PBEsol gives MnFePtPd (space group No. 47) (remark: not the ground state) a volume of 13.7 Å³ per atom.
PET-MAD-S 1.6 (machine-learned potential) predicts that MgV₂O₆ (space group No. 12) (+1.6% uniaxial deformation along [100]) has an energy relative to the unstrained cell of 0.498 meV/atom and a uniaxial stress, positive in tension of 0.623 GPa.
LDA gives Au₂Ni₃Sb₂ (space group No. 8) a volume of 15.9 Å³ per atom.
PBE predicts that Zn₅SSe₃Te (space group No. 44) (-0.8% (001) biaxial strain) has a lattice constant a of 4.052 Å, a lattice constant b of 4.052 Å, a lattice constant c of 28.98 Å, a density of 5.049 g/cm³, a mean distance to the nearest neighbour of 2.471 Å and a shortest distance from Se to its first shell of neighbours of 2.480 Å.
PBE predicts that Ruddlesden-Popper Sr₃Mo₂O₇ ((001) plane strained biaxially by +2%, remaining dimensions unchanged) has a mean distance to the nearest neighbour of 2.165 Å, a shortest distance from Sr to its first shell of neighbours of 2.482 Å and a longest distance from Sr to its first shell of neighbours of 2.891 Å.
optB88-vdW gives HfTaMoC₃ (space group No. 156) (sheared by +4.5% between the [11̄00] and [112̄0] axes) a density of states within about 0.2 eV of the Fermi level of 0.400 states/eV per atom.
PBEsol predicts that ordered Mg₀.₄Zn₀.₆O (space group No. 160) (+2.4% (0001) biaxial strain) has a strain normal to the (0001) plane of -1.781 %.
GFN1-xTB (tight binding) predicts that ordered AlP₀.₅As₀.₅ (space group No. 160) has a volume of 21.4 Å³ per atom.